DFT results

## tetragonal Ga2 Mn1 O4 (I4̄)
HSE06 results
formation energy from the elements: -1.90 eV atom⁻¹

## rhombohedral Co1 F6 Tl1 (R3̄)
PBEsol results
formation energy from the elements: -1.73 eV atom⁻¹